the reactant complex of the gas-phase protolysis Ir(hfac)(CO)2 + N2H4 → Ir(NH2NH)(CO)2 + Hhfac, singlet; Hhfac: hexafluoroacetylacetone (enol), hfac: hexafluoroacetylacetonate by ωB97X-D3(BJ) => H-O distance (bond that the reaction forms) 2.32 Å, H-O Mayer bond order (bond that the reaction forms) 0.00
the gas-phase addition WO2Cl2 + HCOOH → WO(HCOO)(OH)Cl2 by ωB97X-D3(BJ) => H-O distance (broken bond, in the product) 4.14 Å, H-O Mayer bond order (broken bond, in the product) 0.00, W-O distance (new bond in the product) 2.05 Å, W-O Mayer bond order (new bond in the product) 1.03, H-O distance (new bond in the product) 0.97 Å, H-O Mayer bond order (new bond in the product) 0.91
reactant complex of the gas-phase protolysis Cu(hfac)(cod) + CH3OH → Cu(CH3O)(cod) + Hhfac, singlet; Hhfac: hexafluoroacetylacetone (enol), cod: 1,5-cyclooctadiene, hfac: hexafluoroacetylacetonate by ωB97X-D3(BJ) => H-O distance (bond that the reaction forms) 1.90 Å, H-O Mayer bond order (bond that the reaction forms) 0.03
transition state of the gas-phase protolysis Ti(CH3CH(CH3)O)4 + HCOOH → Ti(CH3CH(CH3)O)3(HCOO) + CH3CH(CH3)OH, singlet path by ωB97X-D3(BJ) => H-O distance (forming bond) 1.26 Å, H-O Mayer bond order (forming bond) 0.39
transition state of the gas-phase reaction Mo(cyclo[CH2CHCHCHCHCHCH])(CO)2 + Si(OH)(CH3)(OSiH3)2 → MoH(cyclo[CH2CHCHCHCHCHCH])(OSi(CH3)(OSiH3)2)(CO)2, singlet path; second reactant: a molecular model of a silanol beside a methyl; surface modeled: a low-k organosilicate by ωB97X-D3(BJ) => H-O distance (breaking bond) 1.42 Å, H-O Mayer bond order (breaking bond) 0.22, Mo-H distance (forming bond) 1.69 Å, Mo-H Mayer bond order (forming bond) 0.56, Mo-O distance (forming bond) 2.19 Å, Mo-O Mayer bond order (forming bond) 0.37
the gas-phase protolysis Ni(acac)2 + HCOOH → Ni(HCOO)(acac) + Hacac, Hacac: acetylacetone (enol), acac: acetylacetonate by ωB97X-D3(BJ) => H-O distance (reacting bond in the second reactant) 0.97 Å, H-O Mayer bond order (reacting bond in the second reactant) 0.95
gas-phase reaction Hf(MeCp)2(CH3)2 + HOSiH2OSiH2OH → Hf(OSiH2OSiH2OH)(MeCp)2(CH3) + CH4, second reactant: a molecular model of a pair of neighbouring silanols; surface modeled: silica by ωB97X-D3(BJ) => H-O distance (new bond in the first product) 0.97 Å, H-O Mayer bond order (new bond in the first product) 0.89
the gas-phase reaction MoOCl4 + Si(OOH)(OSiH3)3 → Mo(OOSi(OSiH3)3)(OH)Cl4, second reactant: a molecular model of a hydroperoxide; surface modeled: silica by ωB97X-D3(BJ) (remark: the new group bends back onto the metal, which a surface may not allow) => H-O distance (broken bond, in the product) 3.44 Å, Mo-O Mayer bond order (new bond in the product) 0.95